AlGa₂N₃ (No. 119) (-2.25% biaxial strain in the (110) plane) was studied in MS2, where its mean atomic volume equals 11.1 Å^3/atom.